α-chromia, neutral native O interstitial (O_{i}), 40-atom supercell, Cr-rich conditions by rSCAN (remark: doubtful: it includes the strain energy of another functional's geometry) => energy of formation 7.38 eV
Ga5AlN6 in Cm, #8, neutral Ga vacancy (VGa) (site 4 of 5), vs. pure elements, 36 atoms/cell by DFT (PBE) (remark: doubtful: it includes the strain energy of another functional's geometry) => energy of formation 7.04 eV
Ge3Si in R-3m, neutral Ge-on-Si antisite, 72-atom cell, Si-rich by RPBE (remark: doubtful: it includes the strain energy of another functional's geometry) => energy of formation -0.01 eV
MoPt2Si3 in Pmc21, neutral Pt vacancy (5-fold site), 24-atom cell, from the pure elements by SevenNet-l3i5 (machine-learned potential) => energy of formation 1.72 eV
Mg3ZnO4 in Pmm2, neutral Cu interstitial, under +0.75% of biaxial strain in the (010) plane ({0001} on the underlying hexagonal axes), 32-atom cell, from the pure elements by MS2 (remark: doubtful: it includes the strain energy of another functional's geometry) => energy of formation 4.51 eV
GaAlB4N6 in Cm, #8, neutral N vacancy (VN) (site 6 of 6), vs. pure elements, 36 atoms/cell by MACE-MPA-0 (machine-learned potential) => energy of formation 4.53 eV
β-Si3N4 in P63/m, neutral Si vacancy, 42-atom cell, N-rich by DFT (PBE) (remark: doubtful: it includes the strain energy of another functional's geometry) => energy of formation 8.38 eV
ordered Sn0.5Ge0.25Si0.25 in R3m, #160, neutral Sn-on-Si antisite defect (SnSi), vs. pure elements, 28 atoms/cell by SevenNet-l3i5 (machine-learned potential) => energy of formation -0.03 eV